First-principles data

HSEsol predicts that stannite Ag2CdGeSe4 [I-42m] has a net spin moment of 0.00 μB per atom.
r2SCAN+rVV10 predicts that the (101̄7) surface of YInO₂ [R3̄m, rhombohedral] has an IP of 3.81 eV.
DFT-r2SCAN gives Fe8Ga [P-3m1] a bulk elastic modulus of 173 GPa.
DFT-r2SCAN gives interstitial H in MgHfZr2N4 [P42/mmc] a binding energy E_b of one inserted H atom of -1.69 eV, a change in cell volume induced by one extra hydrogen atom of 3.1 Å^3 and a change in total cell magnetisation on addition of one hydrogen atom of 0.00 μ_B.
DFT-r2SCAN predicts that K₃Bi₃Se₄S₂ [P3̄m1, trigonal] has a net spin moment of 0.00 μB per atom.
DFT-r2SCAN predicts that Cu2MgSiSe3S [Cm] has a bulk elastic modulus of 70 GPa.
DFT-r2SCAN predicts that Mg₅InGa₆Al₃Te₂₀ [C2, monoclinic] has an E_f of -0.64 eV atom⁻¹.
DFT-r2SCAN gives the (31̄2̄1) surface of Er₃PdCu [R3, rhombohedral] a surface energy σ of 1.16 J/m^2.
DFT-r2SCAN gives DyMg [Pm-3m] a theoretical density of 5.71 g/cm3 and a N(E_F) of 1.28 per eV per atom.
evGW0 gives hafnium disulphide [Fd3̄m, cubic] a theoretical band gap of 1.87 eV. When HfS2 (phase not stated) is measured, the band gap is 2.0 eV (bulk).
r2SCAN+rVV10 gives Ag₃F₂ [C2/m, monoclinic] a net spin moment of 0.00 μB per atom.
DFT-r2SCAN predicts that Hf5O9S [P21/c] has an average surface energy of the equilibrium crystal shape of 0.93 J/m^2, a percentage of total facet area from the dominant form in the equilibrium morphology of 51 %, an ECS flatness of 2.16, an equilibrium crystal shape (ECS) elongation of 1.06, an equilibrium crystal shape (ECS) sphericity Ψ of 0.77 and a formation energy ΔE_f for a 5 nm crystallite of -3.454 eV atom⁻¹.